Computed values

formula; case; functional; remark; Fermi-contact hyperfine coupling a for silicon-29 [MHz]; b(²⁹Si) (A∥ = a + 2b) [MHz]
silicon-I; C–vacancy pair (C_Si–v_Si), charge -1, spin 1/2, about Cs symmetry, nucleus: Si with 3 Si at 2.37 to 2.49 Å, 3.66 Å from the atom with the most spin, mean of 2 alike; r2SCAN on HSE06 geometries; the isotropic part lacks core polarization; -36.5; -1.99